Calculated properties

CuMgCrTe3 [#12] | r²SCAN+rVV10 (remark: the magnetic order is undecided) | maximum local magnetic moment: 3.21 Bohr magnetons | net magnetization: 0.00 T | lowest energy among non-FM spin configurations, referenced to FM: 0.0 meV per magnetic atom